monoclinic HfO2, fluorine in an interstitial position, μ_tot(q = 0) = 1 μB, μ_tot(q = -1) = 0 μB, q = 0 in a metastable atomic configuration | HISS (remark: the host also self-traps holes; from an extrapolated curve; such barriers missed their lab check, and real ones can be far lower) | height of the crossing point above the initial-state minimum in the configuration coordinate diagram, hole capture at q = -1 0.00 eV
alpha-Al2O3 (R-3c, No. 167), chromium substituting for aluminum, μ_tot(q = +2) = 1 μB, μ_tot(q = +1) = 2 μB | DD-r2SCAN (remark: the carrier changes its orbital on the way; such barriers missed their lab check, and real ones can be far lower) | height of the crossing point above the initial-state minimum in the configuration coordinate diagram, hole capture at q = +1 0.09 eV | ΔE_b for h⁺ capture (Marcus), initial charge state +1 0.09 eV
A-type La2O3, zirconium substituting for lanthanum, μ_tot(q = 0) = 1 μB, μ_tot(q = -1) = 0 μB | DD-r2SCAN (remark: such barriers missed their lab check, and real ones can be far lower) | classical electron-capture energy barrier from the crossing of the configuration-coordinate curves, initial charge 0 0.00 eV | electron capture barrier from Marcus theory (initial charge state 0) 0.00 eV
4H-SiC (P63mc), Cl on C's site next to a vacancy of C, on the hexagonal site of C and the hexagonal site of C, net spin 1 μB at charge 0 and 0 μB at charge -1 | r²SCAN (remark: such barriers missed their lab check, and real ones can be far lower) | classical electron-capture energy barrier from the crossing of the configuration-coordinate curves, initial charge 0 0.03 eV | electron capture barrier from Marcus theory (initial charge state 0) 0.04 eV | ΔE_b for h⁺ capture (Marcus), initial charge state -1 2.19 eV
α-quartz SiO2 (P3221), As on Si's site next to interstitial H, net spin 0 μB at charge 0 and 1 μB at charge -1 | HSE (remark: it has rearranged away from the named sites; one charge is never the lowest (negative U); one vibration describes it poorly; from an extrapolated curve; such barriers missed their lab check, and real ones can be far lower) | classical electron-capture energy barrier from the crossing of the configuration-coordinate curves, initial charge 0 0.82 eV | electron capture barrier from Marcus theory (initial charge state 0) 0.43 eV | ΔE_b for h⁺ capture (Marcus), initial charge state -1 1.49 eV
InGaZnO4 (P2/m, No. 10), nitrogen substituting for oxygen, cation-ordered structure, O site coordinated by 3 In + 1 Zn, average distance 2.12 Å, total magnetic moment 1 μB for q = +4 and 2 μB for q = +3, metastable configuration for q = +3 | HISS (remark: it has rearranged away from the named sites; one charge is never the lowest (negative U); an unsure charge correction; from an extrapolated curve; such barriers missed their lab check, and real ones can be far lower) | classical electron-capture energy barrier from the crossing of the configuration-coordinate curves, initial charge +4 0.00 eV | electron capture barrier from Marcus theory (initial charge state +4) 0.01 eV | ΔE_b for h⁺ capture (Marcus), initial charge state +3 0.91 eV
β-Ga2O3 (C2/m, No. 12), nitrogen in an interstitial position, μ_tot(q = 0) = 1 μB, μ_tot(q = -1) = 0 μB, q = 0 in a metastable atomic configuration | r²SCAN (remark: the carrier changes its orbital on the way; such barriers missed their lab check, and real ones can be far lower) | classical electron-capture energy barrier from the crossing of the configuration-coordinate curves, initial charge 0 0.01 eV | electron capture barrier from Marcus theory (initial charge state 0) 0.00 eV
wurtzite ZnO, silver substituting for zinc, μ_tot(q = +1) = 2 μB, μ_tot(q = 0) = 1 μB | HISS (remark: from an extrapolated curve; such barriers missed their lab check, and real ones can be far lower) | classical electron-capture energy barrier from the crossing of the configuration-coordinate curves, initial charge +1 1.96 eV
wurtzite GaN, lead substituting for gallium, μ_tot(q = +1) = 0 μB, μ_tot(q = 0) = 1 μB | HISS (remark: from an extrapolated curve; such barriers missed their lab check, and real ones can be far lower) | classical electron-capture energy barrier from the crossing of the configuration-coordinate curves, initial charge +1 0.00 eV
monoclinic ZrO2 (P21/c, No. 14), zirconium vacancy, μ_tot(q = -2) = 0 μB, μ_tot(q = -3) = 1 μB, q = -2 in a metastable atomic configuration | HISS (remark: one charge is never the lowest (negative U); a lower electronic state was found; one vibration describes it poorly; the host also self-traps holes; such barriers missed their lab check, and real ones can be far lower) | height of the crossing point above the initial-state minimum in the configuration coordinate diagram, hole capture at q = -3 0.19 eV
β-Si3N4 (P63/m, No. 176), vanadium substituting for silicon, μ_tot(q = 0) = 1 μB, μ_tot(q = -1) = 2 μB | DD-r2SCAN (remark: such barriers missed their lab check, and real ones can be far lower) | height of the crossing point above the initial-state minimum in the configuration coordinate diagram, hole capture at q = -1 1.53 eV | ΔE_b for h⁺ capture (Marcus), initial charge state -1 1.34 eV
diamond cubic Si (Fd-3m), Ge on Si's site next to a vacancy of Si, net spin 0 μB at charge +2 and 1 μB at charge +1 | r²SCAN (remark: one charge would lose its carrier to a band; such barriers missed their lab check, and real ones can be far lower) | height of the crossing point above the initial-state minimum in the configuration coordinate diagram, hole capture at q = +1 0.17 eV | ΔE_b for h⁺ capture (Marcus), initial charge state +1 0.13 eV
HfSiO4 (I41/amd), vacancy of Si, net spin 2 μB at charge -2 and 1 μB at charge -3 | HISS (remark: one charge is never the lowest (negative U); the spin is unsure; from an extrapolated curve; such barriers missed their lab check, and real ones can be far lower) | classical electron-capture energy barrier from the crossing of the configuration-coordinate curves, initial charge -2 1.50 eV | height of the crossing point above the initial-state minimum in the configuration coordinate diagram, hole capture at q = -3 0.52 eV
rutile TiO2, silver substituting for titanium, μ_tot(q = -1) = 0 μB, μ_tot(q = -2) = 1 μB, q = -2 in a metastable atomic configuration | HSE (remark: the spin is unsure; a lower electronic state was found; depends on the cell's size; the host also self-traps holes; such barriers missed their lab check, and real ones can be far lower) | height of the crossing point above the initial-state minimum in the configuration coordinate diagram, hole capture at q = -2 0.01 eV | ΔE_b for h⁺ capture (Marcus), initial charge state -2 0.00 eV
2H-AlN, carbon substituting for nitrogen, μ_tot(q = 0) = 1 μB, μ_tot(q = -1) = 0 μB | r²SCAN (remark: this level is far from its measurements; from an extrapolated curve; such barriers missed their lab check, and real ones can be far lower) | height of the crossing point above the initial-state minimum in the configuration coordinate diagram, hole capture at q = -1 0.13 eV